First-principles data

Crystal & Space group & Case & Theory & Remark & Result \\
\hline
Al2 Ti1 & No. 65 & Hf_Ti center, 1 in 12 & GGA-PBEsol & - & DOS within ~0.4 eV of EF 0.477 states/eV per atom \\
rocksalt ZrN & No. 225 & Ti_Zr center, 1 in 16 & r²SCAN & - & DOS within ~0.4 eV of EF 0.322 states/eV per atom \\
4Ha-NbSe2 & - & S_Se center (site 2 of 4), 1 in 24 & GGA-PBEsol & doubtful & DOS within ~0.4 eV of EF 0.703 states/eV per atom \\
ordered Bi2Se0.5S0.5 & No. 164 & Cl_S center, 1 in 6 & PBE+D3(BJ) & - & DOS within ~0.4 eV of EF 0.376 states/eV per atom \\
ZrVP & Pnma & neutral V-on-P antisite, 24-atom cell & GGA-PBEsol & - & DOS within ~0.4 eV of EF 0.637 states/eV per atom \\
Nb1 O2 & - & free-standing 2D crystal & GGA-PBE & doubtful & DOS within ~0.4 eV of EF 0.591 states/eV per atom \\
Ag1 Al3 & No. 123 & Si_Al center (next to 4 Ag and 8 Al), under -1% of biaxial strain in the (001) plane, 16.7% Si & WC & - & DOS within ~0.4 eV of EF 0.362 states/eV per atom \\
Nb1 S4 W1 & No. 187 & P_S center (next to 3 W), 25% P & PBE+D3(BJ) & - & DOS within ~0.4 eV of EF 0.169 states/eV per atom \\
Sn2S2SeTe & P3m1 & under -0.75% of biaxial strain in the (0001) plane (on the ordered crystal's own axes) & LDA & - & DOS within ~0.4 eV of EF 0.290 states/eV per atom \\
C1 Hf3 N2 & No. 164 & Zr_Hf center (next to 6 N), under +0.8% of biaxial strain in the (0001) plane ({111} on the underlying cubic axes), 8.33% Zr & GGA-PBE & - & DOS within ~0.4 eV of EF 0.278 states/eV per atom \\
SrPb3 & Pm-3m & - & SCAN & doubtful & DOS within ~0.4 eV of EF 0.486 states/eV per atom \\
Pd1 Pt1 Si1 & No. 216 & Au_Pd center, 1 in 8 & GGA-PBE & - & DOS within ~0.4 eV of EF 0.429 states/eV per atom \\
Ge1 Si5 W3 & No. 42 & - & r²SCAN+SOC & - & DOS within ~0.4 eV of EF 0.113 states/eV per atom \\
B1 LuS & - & B_i× center, 32-atom cell & GGA-PBE & - & DOS within ~0.4 eV of EF 0.368 states/eV per atom \\
Ir1 Na1 O6 Sr3 & No. 167 & - & LDA & - & DOS within ~0.4 eV of EF 0.508 states/eV per atom; spin polarization P close to the Fermi level -23.67 %; highest spin moment of any atom 0.675 μ_B \\
La1 Se4 Y3 & No. 221 & - & GGA-PBE & - & DOS within ~0.4 eV of EF 0.536 states/eV per atom; arithmetic mean of the Voigt and Reuss shear moduli 28.06 GPa; isotropic Young's modulus in the Voigt–Reuss–Hill (VRH) scheme 75.10 GPa; elastic stiffness c11 192.5 GPa; elastic stiffness c12 19.89 GPa; elastic stiffness c44 10.06 GPa \\
rocksalt SnSb & - & V_Sn× center, 32-atom cell & r²SCAN & - & DOS within ~0.4 eV of EF 0.492 states/eV per atom \\
ordered Ge0.75Sn0.25 & No. 156 & Sn_i× center, 32-atom cell & GGA-PBE & - & DOS within ~0.4 eV of EF 0.211 states/eV per atom \\
AuAg & R-3m & - & GGA-PBE & - & DOS within ~0.4 eV of EF 0.283 states/eV per atom \\
Ta2NbC3 & R32 & - & GGA-PBE & - & DOS within ~0.4 eV of EF 0.735 states/eV per atom \\
Hf3 S2 Se2 Te2 & - & free-standing 2D crystal & r²SCAN & - & DOS within ~0.4 eV of EF 0.106 states/eV per atom \\
PtSeTe & P3m1 & P substituting for Se, 25% P & rev-vdW-DF2 & - & DOS within ~0.4 eV of EF 0.321 states/eV per atom \\
ordered Sn0.5Ge0.5Sb2Te4 & No. 2 & Ge_Sb× center (site 2 of 2), 28-atom cell & GGA-PBE & - & DOS within ~0.4 eV of EF 0.421 states/eV per atom \\
N3 Nb1 Ta5 & No. 8 & P_N center (site 2 of 2), 1 in 9 & AM05 & - & DOS within ~0.4 eV of EF 0.414 states/eV per atom \\
C1 Hf2 N2 Zr1 & No. 156 & - & GGA-PBEsol & - & DOS within ~0.4 eV of EF 0.280 states/eV per atom \\
Sb2 Zn1 & No. 205 & - & LDA & - & DOS within ~0.4 eV of EF 0.495 states/eV per atom \\
ordered Be5Hf0.5Zr0.5 & No. 191 & - & GGA-PBE & - & DOS within ~0.4 eV of EF 0.245 states/eV per atom \\
Mg2 Sc1 & No. 194 & - & WC & - & DOS within ~0.4 eV of EF 1.070 states/eV per atom \\
In6 La1 Li1 & No. 123 & V_In× center (next to 8 In and 4 La), 32-atom cell & GGA-PBE & - & DOS within ~0.4 eV of EF 0.465 states/eV per atom \\
Mg3CuCl8 & P2/m & - & LDA & doubtful & DOS within ~0.4 eV of EF 0.238 states/eV per atom; spin polarization P close to the Fermi level -90.58 % \\
S1 Se5 Ti2 Zr1 & No. 156 & - & PBE+D3(BJ) & - & DOS within ~0.4 eV of EF 0.263 states/eV per atom \\
B2 Ir3 Th1 & No. 191 & - & r²SCAN & - & DOS within ~0.4 eV of EF 0.369 states/eV per atom \\